First-principles data

When oxygen vacancy with incorporated nitrogen near the interface between amorphous SiO2 and the amorphous InGaZnO4 beneath it (2.2 Å into the a-InGaZnO4 from interface 2) is calculated with HISS (remark: one site in one model; the passivant doesn't stay bonded at the defect; includes a wider rearrangement of the stack; an unsure charge correction; the same calculation in HSE06 missed its lab check), the transition level above valence band of amorphous InGaZnO4 (+5/+4) is 2.06 eV and the transition level above valence band of amorphous InGaZnO4 (+4/0) is 2.38 eV.